Calculated properties

C<sub>2</sub>H<sub>7</sub>N<sub>4</sub>O<sub>5</sub>PZn (#14); r2SCAN+rVV10 shifted to the HSE06 gap; static refractive index n(0): 1.66; optical permittivity ε<sub>opt</sub>: 2.77; n(589 nm): 1.68; long-wavelength birefringence: 0.115; 589 nm birefringence: 0.119; V<sub>d</sub>: 53
Y<sub>2</sub>Pt<sub>4</sub>InSi<sub>3</sub> (#115); r2SCAN; orbital-resolved DOS at E<sub>F</sub> for Y 4d (eV⁻¹ per Y atom): 0.68; orbital-resolved DOS at E<sub>F</sub> for Pt 5d (eV⁻¹ per Pt atom): 0.37; orbital-resolved DOS at E<sub>F</sub> for In 5s (eV⁻¹ per In atom): 0.041; orbital-resolved DOS at E<sub>F</sub> for In 5p (eV⁻¹ per In atom): 0.30; orbital-resolved DOS at E<sub>F</sub> for Si 3p (eV⁻¹ per Si atom): 0.37
Zr<sub>2</sub>PdGa (#38); r2SCAN; 11 component of the elastic stiffness tensor in Voigt notation: 192 GPa; 12 component of the elastic stiffness tensor in Voigt notation: 115 GPa; 13 component of the elastic stiffness tensor in Voigt notation: 103 GPa; 22 component of the elastic stiffness tensor in Voigt notation: 144 GPa; 23 component of the elastic stiffness tensor in Voigt notation: 103 GPa; 33 component of the elastic stiffness tensor in Voigt notation: 217 GPa
CeHfTi<sub>2</sub>O<sub>8</sub> (#82); r2SCAN; band gap E<sub>g</sub> neglecting spin-orbit coupling (r2SCAN): 2.12 eV
Ta<sub>3</sub>MoCo<sub>2</sub> (#42); r2SCAN; 11 component of the elastic stiffness tensor in Voigt notation: 418 GPa; 12 component of the elastic stiffness tensor in Voigt notation: 150 GPa; 13 component of the elastic stiffness tensor in Voigt notation: 169 GPa; 22 component of the elastic stiffness tensor in Voigt notation: 353 GPa; 23 component of the elastic stiffness tensor in Voigt notation: 224 GPa; 33 component of the elastic stiffness tensor in Voigt notation: 370 GPa
Fe<sub>2</sub>RhO<sub>6</sub> (#136); r2SCAN+U; real relative permittivity (n² − k²) at 633 nm: 3.5; imaginary part of the dielectric function at 633 nm: 10
Cu<sub>2</sub>NiAl (#123); r2SCAN; Ni quadrupolar coupling constant C<sub>Q</sub> (absolute value): 11.8 MHz; highest-frequency Ni NQR line: 5.92 MHz; aluminum electric field gradient (V<sub>zz</sub>): 0.60 ×10²¹ V/m²; η<sub>Q</sub>(Al): 0.00; Al quadrupolar coupling constant C<sub>Q</sub> (absolute value): 2.13 MHz; highest-frequency Al NQR line: 0.638 MHz
C22H20Br2N4O6S2 (P-1); r2SCAN+rVV10; mean atoms-in-molecules (AIM) basin volume for C: 10.7 Å^3; mean atoms-in-molecules (AIM) basin volume for H: 5.3 Å^3; mean atoms-in-molecules (AIM) basin volume for O: 17.7 Å^3; mean atoms-in-molecules (AIM) basin volume for N: 13.2 Å^3; mean atoms-in-molecules (AIM) basin volume for S: 5.5 Å^3; mean atoms-in-molecules (AIM) basin volume for Br: 32.4 Å^3